tetragonal BaTe₃ (space group #113), (100) face, 15.8 Å slab by GGA-PBEsol → ionization energy 4.99 eV
Ga₂STe, 2D form by LDA (remark: doubtful) → ionization energy 5.46 eV
rock-salt ITl, (001) face, 14.2 Å slab by HSE → ionization energy 5.86 eV [measured: ITl (Cmcm): ionisation energy = 5.6 eV (p-type)]
orthorhombic GeSe₂Sn (space group #26), 2D form, number of layers: 3 by r²SCAN (remark: doubtful) → ionization energy 5.08 eV
SiGe (space group P3m1), (11-20) surface, 3.9 Å film, hydrogen-capped by GGA-PBEsol → ionization energy 4.97 eV
CuPt-ordered GaInSb₂, (112̄0) face, 6.7 Å slab by GGA-PBEsol → ionization energy 4.63 eV
SnSiO4 (space group Cmmm), (010) surface, 6.5 Å film by GGA-PBEsol → ionization energy 7.57 eV
BiSbSnTe₄, 2D form by PW91 → ionization energy 4.94 eV